Computed values

When the reaction Zn-O-H* + Zr(NMe2)4 → Zn-O-Zr(NMe2)3* + HNMe2 (next cycle's ligand exchange; following O-H* + ZnMe2 → O-ZnMe* + CH4 and then O-ZnMe* + H2O → O-Zn(OH)* + CH4; the grafted Zn is bonded to one O and one OH of the surface) on α-cristobalite SiO2(101) surface with 4.9 single silanol groups/nm² (A_cell = 1.63 nm²) is calculated with r²SCAN+rVV10, the E_HOMO − E_vac of the slab after the reaction step with any gaseous product removed is -5.13 eV, the vacuum-referenced LUMO level of the slab after the step and desorption of any gaseous product is -0.98 eV and the change in outward dipole moment per cell from the pre-reaction to the post-reaction surface (any gaseous product removed) is 0.86 e Å. We ran DFT-LDA on Pca2₁ ZrO2 with 12.5% Sc on cation sites, compensated by vacancies on 3.12% of O sites (in-plane cell vectors of the polar phase's (001) plane scaled by +2% biaxial strain, own orientation of lowest energy, one special quasi-random Zr28Sc4O62 cell) (remark: not checked against measurements; the polar phase is strongly distorted) and found that its energy difference from the polar Pca2_1 film, E − E_film(Pca2_1) is -12.9 meV per formula unit.